HSE06 gives Zr in place of Co at the interface of CoSi2(001) on Si(001), sevenfold (1.69×10¹⁴ per cm²) (remark: another sort of site lies lower; the contact is strongly strained; a lone dopant may differ; an idealized interface; the same calculation in r2SCAN failed its lab check) an E(X_Co, interface) − E(X, main interface site) of 0.00 eV, a ΔE (main interface site → interfacial interstitial site) of -0.25 eV and a substitutional impurity energy on the cobalt site in the bulk region of CoSi2, referenced to the principal interface site of 3.16 eV.